crystal; symmetry; case; method; result
rhombohedral BaCrF₆; R3̄m; ferromagnetically ordered; LDA; "electronic DOS in a window of about ±0.4 eV centered on the Fermi energy 0.509 states/eV per atom; spin polarisation near the Fermi level 100 %; maximum local spin moment 1.831 μ_B"
NbRu5CoAl5; I-4m2; at 6 GPa; r2SCAN+rVV10; electronic DOS in a window of about ±0.4 eV centered on the Fermi energy 0.507 states/eV per atom
rhombohedral Sc₂Ge₃S₃Te₃; R3m; -; HSE06; electronic DOS in a window of about ±0.4 eV centered on the Fermi energy 0.167 states/eV per atom
cubic VO₂; Pa3̄; -; r2SCAN+SOC; "electronic DOS in a window of about ±0.4 eV centered on the Fermi energy 0.475 states/eV per atom; maximum local spin moment 1.135 μ_B; max. abs. orbital moment on a single atom 0.027 μ_B"